According to PBE+D3(BJ), Bi$_{2}$Sb$_{2}$As$_{3}$Br$_{3}$ [Cm] (-3.6% axial strain along [010] at fixed cross-section) has a near-Fermi-level density of states (DOS, window half-width ≈ 0.2 eV) of 0.274 states/eV per atom, a strain energy E$_{s}$ of 7.013 meV per atom and a stress along the uniaxial loading direction (positive for tension) of -2.175 GPa.
According to PBE, LiNb2AgO6 [R32] (+2% uniaxial strain along [0001]) has a strain energy E$_{s}$ of 2.489 meV per atom and a stress along the uniaxial loading direction (positive for tension) of 3.397 GPa.
At the PET-OMat-S (machine-learned potential) level, CuSr$_{2}$O$_{4}$ [I4/mmm] (ε_[001] = +1.5%, uniaxial) shows a strain energy E$_{s}$ of 1.604 meV per atom and a stress along the uniaxial loading direction (positive for tension) of 2.422 GPa.
At the LDA level, Zn$_{2}$HgNi [P4/mmm] (remark: doubtful) shows a Fermi-surface average of v$_{F}$ of 7.040 10⁵ m/s.